Simulation summary

Compound; Symmetry; Case; Theory; Remark; Result; experiment
Cd3S2Te; C2/m; +2.25% shear strain between [010] and [100]; DFT (PBEsol); -; "density of states within about 0.4 eV of the Fermi level 0.151 states/eV per atom; energy relative to the unstrained cell 0.968 meV/atom; shear stress 0.617 GPa"; -
Li2NbSe2; P-4m2; -; DFT-LDA; -; density of states within about 0.2 eV of the Fermi level 0.739 states/eV per atom; -
YAg4In; F-43m; -; PET-OMat-S (machine-learned potential); -; lowest optical phonon at the zone centre (negative if imaginary) 37.45 cm⁻¹; -
Y2HfTiO7; Cm; -; DFT (PBE); -; hole mass (harmonic mean over directions) 1.548 m_e; -
ReRu9; P-6m2; +1% biaxial strain in the (0001) plane, other dimensions held; MACE-MPA-0 (machine-learned potential); -; "energy relative to the unstrained cell 7.235 meV/atom; mean in-plane stress, positive in tension 8.047 GPa"; -
NaTl-type LiZn; Fd-3m; -; PET-OMAD-S (machine-learned potential); -; "shear modulus (Hill average) 27.67 GPa; Young's modulus (Hill average) 69.45 GPa; elastic constant C11 63.04 GPa; elastic constant C12 39.35 GPa; elastic constant C44 48.25 GPa; Poisson's ratio (Hill average) 0.255"; -
Fe2Co3Mn3; R-3m; -; SevenNet-0 (machine-learned potential); -; "elastic constant C11 184.1 GPa; elastic constant C12 25.95 GPa; elastic constant C13 -11.75 GPa; elastic constant C33 208.5 GPa; elastic constant C44 30.30 GPa"; -
3R-AgInO2; -; -1% biaxial strain in the (0001) plane; PET-MAD-S 1.6 (machine-learned potential); -; "energy relative to the unstrained cell 1.840 meV/atom; mean in-plane stress, positive in tension -2.041 GPa"; -
Sr2IrVO6; I4/m; +3% biaxial strain in the (110) plane, other dimensions held; r2SCAN meta-GGA; -; "mean distance to the nearest neighbour 2.074 Å; shortest distance from Ir to its first shell of neighbours 2.035 Å; longest distance from Ir to its first shell of neighbours 2.084 Å"; -
Bi2FeAlO6; R3; -; DFT (PBEsol); "not the ground state; doubtful"; hole mass (harmonic mean over directions) 3.967 m_e; -
ScN; F-43m; on the lattice of InN; DFT (PBEsol); -; "shear modulus (Hill average) 48.01 GPa; Young's modulus (Hill average) 124.8 GPa; elastic constant C11 142.3 GPa; elastic constant C12 84.42 GPa; elastic constant C44 67.41 GPa"; -
NaLa2VO6; C2/m; -; PBE+U; -; largest spin moment on one atom 0.000 μB; -
InGaAl3N5; R3m; +1% biaxial strain in the (0001) plane; DFT (PBE); -; mean electron effective mass 0.20 m_e; -
ordered Ge0.5Si0.5O2; Cmmm; +3% biaxial strain in the (001) plane; PET-OMAD-S+D3(BJ) (machine-learned potential); -; "energy relative to the unstrained cell 19.84 meV/atom; mean in-plane stress, positive in tension 11.44 GPa"; -
NbN; Fm-3m; -; DFT (PBE); -; "density of states within about 0.2 eV of the Fermi level 0.456 states/eV per atom; mean Fermi velocity 8.639 10⁵ m/s; energy relative to the WC type structure 174.3 meV/atom"; -
H4MgZnO4; C2/m; +0.75% uniaxial strain along [010]; PBE+D3(BJ); -; "energy relative to the unstrained cell 0.199 meV/atom; uniaxial stress, positive in tension 0.980 GPa"; -
Li2I3; R-3c; -; DFT (PBEsol); -; "lattice constant a 7.408 Å; lattice constant c 18.15 Å; density 4.558 g/cm³; mean distance to the nearest neighbour 2.834 Å; shortest distance from Li to its first shell of neighbours 2.834 Å; longest distance from Li to its first shell of neighbours 3.324 Å"; -
Zn3SSeTe; P3m1; +1.5% biaxial strain in the (0001) plane, other dimensions held; DFT (PBE); -; "hole mass (harmonic mean over directions) 0.199 m_e; energy relative to the unstrained cell 3.755 meV/atom; mean in-plane stress, positive in tension 1.780 GPa"; -
AlB2N3; Amm2; -; rev-vdW-DF2; -; "lattice constant a 6.320 Å; lattice constant b 2.674 Å; lattice constant c 14.39 Å; density 2.475 g/cm³; mean distance to the nearest neighbour 1.496 Å"; -
TiPtS2Se2; Pm; -; SevenNet-l3i5+D3(BJ) (machine-learned potential); -; "shear modulus (Hill average) 21.38 GPa; Young's modulus (Hill average) 56.87 GPa; Poisson's ratio (Hill average) 0.330"; -
BaGaGeH; P3m1; +4.5% biaxial strain in the (11-20) plane; WC; without LO-TO splitting; highest zone-center phonon frequency 1095 cm-1; -
AgPS2; R-3; -; DFT (PBEsol); -; volume 19.9 Å³/atom; -
Ag2MgHfSe4; P-3m1; -; PET-OMat-S (machine-learned potential); -; bulk modulus 45 GPa; -
CdMn2ZnTe4; R3m; -; DFT (PBE); -; net magnetic moment 1.25 μB/atom; -
WVO4; Cmmm; +2% biaxial strain in the (001) plane; DFT (PBE); -; volume 10.8 Å³/atom; -
InAg3Li4S4; P-43m; -; MS2; -; hole mass (harmonic mean over directions) 1.242 m_e; -
SnPbO3; Amm2; -1.2% biaxial strain in the (001) plane; DFT-LDA; -; "hole mass (harmonic mean over directions) 0.786 m_e; mean in-plane stress, positive in tension -3.755 GPa"; -
TiMo; Cmmm; +1.12% shear strain between [100] and [010]; DFT (PBEsol); -; "mean distance to the nearest neighbour 2.639 Å; shortest distance from Mo to its first shell of neighbours 2.639 Å; longest distance from Mo to its first shell of neighbours 3.141 Å"; -
Au3Ag4In5; P3m1; +0.5% biaxial strain in the (0001) plane; PBE+D3(BJ); -; strain normal to the (0001) plane -0.639 %; -
In2AlN2Sb; Imm2; -; PET-MAD-S 1.6 (machine-learned potential); -; volume 18.8 Å³/atom; -
AgAlSeS; I212121; -; vdW-DF-cx; -; calculated band gap 1.62 eV; -
WS2; P6_3/mmc; -; GW (G0W0 from PBE); -; calculated band gap 1.35 eV; band gap = 1.4 eV (indirect, bulk)